Computed values

With GGA-PBE, we obtain for a neutral vacant Ta site (6-fold site) in Ta2NbN3 (P-6, no. 174) (36-atom cell, from the pure elements) (remark: doubtful: it includes the strain energy of another functional's geometry) a defect formation enthalpy ΔHf of 3.80 eV.

With GGA-PBEsol, we obtain for a neutral H interstitial defect in VNbO4 (P-421m, no. 113) (24-atom cell, from the pure elements) a defect formation enthalpy ΔHf of 0.43 eV.

With PET-OMAD-S+D3(BJ) (machine-learned potential), we obtain for a neutral Sb vacancy (site 1 of 4) in Sb4SeTe5 (P1) (30-atom cell, from the pure elements) a defect formation enthalpy ΔHf of 1.21 eV.

With PET-OMAD-S (machine-learned potential), we obtain for a neutral Al vacancy (site 2 of 4) in Ti2NbAl9 (P-1) (24-atom cell, from the pure elements) a defect formation enthalpy ΔHf of 2.41 eV.

With MACE-MPA-0 (machine-learned potential), we obtain for a neutral vacant Sb site in a sheet of CdSbSe3 (30-atom cell, from the pure elements) a defect formation enthalpy ΔHf of 1.07 eV.

With MACE-MPA-0 (machine-learned potential), we obtain for a neutral Ta vacancy in theta-TaN (P-6m2) (36-atom cell, N-rich) a defect formation enthalpy ΔHf of -0.20 eV.

With SevenNet-l3i5 (machine-learned potential), we obtain for a neutral Al-on-Cu antisite in CoCuAl2 (P4/mmm) (32-atom cell, from the pure elements) (remark: doubtful: it relaxed to a cell whose proportions differ from the given one's by over 8%) a defect formation enthalpy ΔHf of 0.53 eV.

Calculations on a neutral vacant Se site in Cd2TeSe (P-4m2, no. 115) (32-atom cell, from the pure elements) with GGA-PBE yield a defect formation enthalpy ΔHf of 2.50 eV.

With r²SCAN, we obtain for a neutral Ti vacancy in Cd2TiSnO6 (R3) (40-atom cell, from the pure elements) a defect formation enthalpy ΔHf of 16.01 eV.

With PET-OMat-S (machine-learned potential), we obtain for a neutral Ge-on-Si antisite (site 3 of 3) in Ge7Si3 (R3m) (40-atom cell, Ge-rich) a defect formation enthalpy ΔHf of 0.03 eV.

Calculations on a neutral Hf-on-Ti antisite in HfZrTi2O8 (C222) (36-atom cell, from the pure elements) with SevenNet-l3i5 (machine-learned potential) yield a defect formation enthalpy ΔHf of -1.55 eV.

With rev-vdW-DF2, we obtain for a neutral Re-on-Mo antisite defect (site 1 of 3) in Mo3ReS7Te (P3m1, no. 156) (36-atom cell, from the pure elements) (remark: doubtful: it includes the strain energy of another functional's geometry) a defect formation enthalpy ΔHf of 1.77 eV.

With GGA-PBEsol, we obtain for a neutral In vacancy in InGaAl2O6 (R3) (40-atom cell, from the pure elements) a defect formation enthalpy ΔHf of 7.96 eV.

Calculations on a neutral vacant O site in low cristobalite (SiO2) (24-atom cell, O-rich) with PW91 (remark: doubtful: it includes the strain energy of another functional's geometry) yield a defect formation enthalpy ΔHf of 4.79 eV.

With revPBE, we obtain for a neutral N interstitial in PtNiAl3 (Cm) (under -0.5% of biaxial strain in the (11-20) plane, 30-atom cell, from the pure elements) (remark: doubtful: it includes the strain energy of another functional's geometry) a defect formation enthalpy ΔHf of 0.96 eV.

With GGA-PBE, we obtain for a neutral vacant W site (site 3 of 3) in W3MoN4 (P3m1, no. 156) (32-atom cell, from the pure elements) a defect formation enthalpy ΔHf of 1.45 eV.

Calculations on a neutral Hf-on-Sn antisite defect in HfSn2Se6 (C2/m, no. 12) (27-atom cell, from the pure elements) with PBE+D3(BJ) yield a defect formation enthalpy ΔHf of -2.75 eV.

Calculations on a neutral O interstitial in HfWO5 (Pmma) (28-atom cell, from the pure elements) with GGA-PBE yield a defect formation enthalpy ΔHf of 1.07 eV.

Calculations on a neutral O interstitial defect in half-Heusler ZrPdSn (24-atom cell, from the pure elements) with GGA-PBE yield a defect formation enthalpy ΔHf of -1.05 eV.

With PET-OMAD-S (machine-learned potential), we obtain for a neutral Cd self-interstitial in Cd3ZnTe4 (P-43m, no. 215) (32-atom cell, from the pure elements) a defect formation enthalpy ΔHf of 1.53 eV.

With PET-OMat-S+D3(BJ) (machine-learned potential), we obtain for a neutral I-on-Br antisite defect (next to 3 Sn) in Pb2SnBr2I4 (P3m1, no. 156) (36-atom cell, from the pure elements) a defect formation enthalpy ΔHf of 0.34 eV.

With rev-vdW-DF2, we obtain for a neutral O vacancy in GeO2 (P43212) (24-atom cell, O-rich) (remark: doubtful: it includes the strain energy of another functional's geometry) a defect formation enthalpy ΔHf of 3.02 eV.

With MACE-MPA-0 (machine-learned potential), we obtain for a neutral P-on-Al antisite (next to 4 As) in Al3PAs2 (I-4m2) (30-atom cell, from the pure elements) a defect formation enthalpy ΔHf of 2.09 eV.

Calculations on a neutral vacant Sn site in GeSnSSe (R3m, no. 160) (28-atom cell, from the pure elements) with rev-vdW-DF2 (remark: doubtful) yield a defect formation enthalpy ΔHf of 1.43 eV.

With rev-vdW-DF2, we obtain for a neutral Mo-on-Te antisite defect (next to 3 Mo) in WMoS2Te2 (P3m1, no. 156) (24-atom cell, from the pure elements) a defect formation enthalpy ΔHf of 3.86 eV.

With SevenNet-0+D3(BJ) (machine-learned potential), we obtain for a neutral F interstitial defect in RbNaH2O2 (Pm, no. 6) (under +1% of biaxial strain in the (001) plane (on the ordered crystal's own axes), 36-atom cell, from the pure elements) a defect formation enthalpy ΔHf of -3.10 eV.

With r2SCAN+rVV10, we obtain for a neutral Ge self-interstitial in GeSi7 (R3, no. 146) (32-atom cell, Si-rich) (remark: doubtful: it includes the strain energy of another functional's geometry) a defect formation enthalpy ΔHf of 1.69 eV.

Calculations on a neutral Re interstitial in hcp Re (P63/mmc) (36-atom cell, from the pure elements) with EAM (force field) (remark: doubtful: the cell's symmetry or starting geometry may have kept it from a lower structure) yield a defect formation enthalpy ΔHf of 14.72 eV.

With GGA-PBEsol, we obtain for a neutral Ta self-interstitial in LaLuTa2O8 (C2, no. 5) (24-atom cell, from the pure elements) a defect formation enthalpy ΔHf of 4.55 eV.

Calculations on a neutral Ti vacancy (next to 6 N) in Ti2NbCN2 (P3m1) (24-atom cell, from the pure elements) with MACE-MPA-0 (machine-learned potential) yield a defect formation enthalpy ΔHf of 3.58 eV.

Calculations on a neutral Li interstitial in WO3 (Pm-3m) (32-atom cell, W-rich) with r²SCAN (remark: doubtful) yield a defect formation enthalpy ΔHf of -3.21 eV.

With revTPSS, we obtain for a neutral Y self-interstitial in YB6 (Pm-3m, no. 221) (28-atom cell, Y-rich) (remark: doubtful: it includes the strain energy of another functional's geometry) a defect formation enthalpy ΔHf of 4.29 eV.